DFT results

Formula, Symmetry, Theory, V/N [Å³ per atom]
tetragonal CrNi2CuO6, I41/amd, r2SCAN+U, 10.3
tetragonal V2OS2, I4/mmm, r2SCAN+D4, 16.5